Calculated properties

* CsPbNiF6 [No. 149]: r²SCAN+U shifted to the HSE06 gap theoretical optical absorption onset relative to Eg 0.37 eV, direct optical absorption onset E_onset at 10 μm⁻¹ 2.76 eV, α at 589 nm (direct transitions only) 0.00 per μm, ideal PCE at 0.5 μm absorber thickness (direct transitions only) 4.6 %
* Tl2NpSnS4 [No. 10]: r²SCAN+rVV10 shifted to the HSE06 gap theoretical optical absorption onset relative to Eg 0.49 eV, direct optical absorption onset E_onset at 10 μm⁻¹ 2.61 eV, α at 589 nm (direct transitions only) 4.5 per μm, ideal PCE at 0.5 μm absorber thickness (direct transitions only) 17.5 %
* YPSe3S [No. 2]: r²SCAN+rVV10 shifted to the HSE06 gap theoretical optical absorption onset relative to Eg 0.62 eV, direct optical absorption onset E_onset at 10 μm⁻¹ 3.34 eV, α at 589 nm (direct transitions only) 0.00 per μm, ideal PCE at 0.5 μm absorber thickness (direct transitions only) 10.6 %
* Tl2OsBr6 [No. 139]: r²SCAN+rVV10 shifted to the HSE06 gap theoretical optical absorption onset relative to Eg 0.26 eV, direct optical absorption onset E_onset at 10 μm⁻¹ 2.44 eV, α at 589 nm (direct transitions only) 1.4 per μm, ideal PCE at 0.5 μm absorber thickness (direct transitions only) 17.1 %
* FrCo(SO4)2 [P-1]: r²SCAN+U shifted to the HSE06 gap theoretical optical absorption onset relative to Eg 0.03 eV, direct optical absorption onset E_onset at 10 μm⁻¹ 2.87 eV, α at 589 nm (direct transitions only) 0.00 per μm, ideal PCE at 0.5 μm absorber thickness (direct transitions only) 8.2 %
* Ba3MgRu2O9 [No. 194]: r²SCAN shifted to the HSE06 gap theoretical optical absorption onset relative to Eg 0.11 eV, direct optical absorption onset E_onset at 10 μm⁻¹ 2.96 eV, α at 589 nm (direct transitions only) 0.00 per μm, ideal PCE at 0.5 μm absorber thickness (direct transitions only) 7.3 %
* Ce4N2Se3 [Pnma]: r²SCAN shifted to the HSE06 gap theoretical optical absorption onset relative to Eg 0.06 eV, direct optical absorption onset E_onset at 10 μm⁻¹ 1.92 eV, α at 589 nm (direct transitions only) 18 per μm, ideal PCE at 0.5 μm absorber thickness (direct transitions only) 25.8 %
* alpha-HgI2 [P42/nmc]: r²SCAN shifted to the HSE06 gap + SOC theoretical optical absorption onset relative to Eg 0.11 eV, direct optical absorption onset E_onset at 10 μm⁻¹ 2.74 eV, α at 589 nm (direct transitions only) 2.7 per μm, ideal PCE at 0.5 μm absorber thickness (direct transitions only) 24.1 %